Calculated properties

Compound	Symmetry	Functional	Remark	Energy relative to the Aem2 structure [meV/atom]
Cd2GeSe4	I-4	MS1	doubtful: it includes the strain energy of another functional's geometry	-67.96